DFT results

According to PBEsol on HSE06 bands + spin-orbit coupling, zinc-blende BeSe (F-43m) (-1.2% biaxial strain in the (111) plane) has an electron mobility at 300 K (mean over directions) of 541.0 cm²/(V s), an electron mobility at 300 K (in the strained plane, on average) of 535.5 cm²/(V s), an electron mobility at 300 K (normal to the strained plane) of 551.8 cm²/(V s), a hole mobility at 300 K (mean over directions) of 345.8 cm²/(V s), a hole mobility at 300 K (in the strained plane, on average) of 440.6 cm²/(V s) and a hole mobility at 300 K (normal to the strained plane) of 156.0 cm²/(V s). At the PBEsol on HSE06 bands + spin-orbit coupling level, h-BN (P63/mmc) (at 6 GPa) shows an electron mobility at 300 K (mean over directions) of 26.63 cm²/(V s), an electron mobility at 300 K (in the basal plane) of 37.46 cm²/(V s), an electron mobility at 300 K (along c) of 4.977 cm²/(V s), a hole mobility at 300 K (mean over directions) of 129.9 cm²/(V s), a hole mobility at 300 K (in the basal plane) of 166.7 cm²/(V s) and a hole mobility at 300 K (along c) of 56.51 cm²/(V s). Experiment gives BN (hexagonal (h-BN), P63/mmc) at ambient pressure a hole mobility of 20 cm²/(V s). Experiment gives BN (hexagonal, P63/mmc) at ambient pressure an electron mobility of 50 cm²/(V s). At the PBEsol on HSE06 bands + spin-orbit coupling level, rhombohedral ordered Mg0.5Zn0.5O (R3m) (at 6 GPa) (remark: doubtful) shows an electron mobility at 300 K (mean over directions) of 201.8 cm²/(V s), an electron mobility at 300 K (in the basal plane) of 202.8 cm²/(V s) and an electron mobility at 300 K (along c) of 199.8 cm²/(V s). At the PBEsol on HSE06 bands + spin-orbit coupling level, wurtzite InP (P63mc) (+1% uniaxial strain along [1-100]) shows an electron mobility at 300 K (mean over directions) of 3675 cm²/(V s), an electron mobility at 300 K (along the stress) of 3524 cm²/(V s), an electron mobility at 300 K (across the stress, on average) of 3751 cm²/(V s), a hole mobility at 300 K (mean over directions) of 193.8 cm²/(V s), a hole mobility at 300 K (along the stress) of 108.7 cm²/(V s) and a hole mobility at 300 K (across the stress, on average) of 236.3 cm²/(V s). As measured, unstrained InP (phase not stated) has an electron mobility of 4600 cm²/(V s) (300 K, drift mobility, purest material available) and a hole mobility of 150 cm²/(V s) (300 K, pure material).